compound & symmetry & system & experimental value & theory & remark & result \\
\hline
La8Sb3As2S3 & C2/m & -1% uniaxial strain along [001] & - & HSE06 & - & V/N 29.9 Å^3/atom \\
Fe$_4$Si$_3$Ti & P4/mmm & (001)-plane biaxial strain: -1% & - & r²SCAN & - & cell parameter a 3.887 Å; unit cell dimension c 5.588 Å; crystal density 6.991 g/cm^3; average distance from each atom to its closest neighbor 2.378 Å; shortest Ti–neighbor distance in the first coordination shell 2.426 Å; longest Ti bond length in the first coordination shell 2.426 Å \\
1T-S$_2$Ti & - & - & formation enthalpy -407.1 kJ/mol (298 K) & HSE06+D3(BJ) & - & formation energy per atom -1.56 eV atom⁻¹ \\
Ag$_3$Ni$_3$Sn$_2$ & P4mm & - & - & r²SCAN & - & average DOS within approximately ±0.2 eV of the Fermi level 0.542 states/eV per atom \\
GeO$_8$Pb$_5$ & P$\bar{1}$ & +2% (001) biaxial strain, out-of-plane dimension fixed & - & r2SCAN+rVV10 & - & energy relative to the unstrained structure 5.869 meV atom⁻¹; average in-plane stress (tensile positive) 3.201 GPa \\
In2PAs & P-3m1 & P-3m1 order with 12% unlike pairs & - & LDA & doubtful: it includes the strain energy of another functional's geometry & formation energy per atom 0.01 eV atom⁻¹ \\
Ba$_2$CaNbS$_6$ & C2/m & pressurized to 2 GPa & - & PBEsol & - & average DOS within approximately ±0.2 eV of the Fermi level 0.446 states/eV per atom \\
In$_2$Ta$_3$Ti$_3$ & I4mm & - & - & HSE06 & - & calculated E$_g$ 0.00 eV \\